Formula & Space group & System & Theory & Remark & Result \\
\hline
InBiO$_{4}$ & Cmmm & +0.75% biaxial strain in the (001) plane & r2SCAN meta-GGA & - & maximum distance from O to its first-shell neighbors 2.198 Å; strain perpendicular to the (001) plane -0.548 % \\
Sr2ZnO3 & Pnma & +1% biaxial strain in the (100) plane & r2SCAN meta-GGA & - & maximum distance from O to its first-shell neighbors 2.025 Å; strain perpendicular to the (100) plane -0.835 % \\
BiCuO$_{4}$ & Cmmm & +0.5% biaxial strain in the (001) plane & r2SCAN meta-GGA & - & maximum distance from O to its first-shell neighbors 2.372 Å; strain perpendicular to the (001) plane -0.410 % \\
brookite TiO2 & Pbca & -1.6% uniaxial strain along [001] & r2SCAN meta-GGA & - & maximum distance from O to its first-shell neighbors 2.047 Å; mean ε$_{trans}$ 0.559 % \\
SiO$_{2}$ & P2$_{1}$/c & +0.75% biaxial strain in the (100) plane & r2SCAN meta-GGA & - & maximum distance from O to its first-shell neighbors 1.614 Å; strain perpendicular to the (100) plane -1.216 % \\
CuSeO$_{3}$ & P$\bar{1}$ & at 8 GPa & r2SCAN+D3(BJ) & not the ground state; doubtful & maximum distance from O to its first-shell neighbors 2.071 Å \\
NS2O & P-1 & at 4 GPa & r2SCAN+D3(BJ) & - & maximum distance from O to its first-shell neighbors 1.470 Å; volume change -17.21 % \\
C$_{2}$F$_{6}$O$_{3}$ & P$\bar{1}$ & at 3 GPa & r2SCAN+D3(BJ) & - & maximum distance from O to its first-shell neighbors 1.426 Å; volume change -15.55 % \\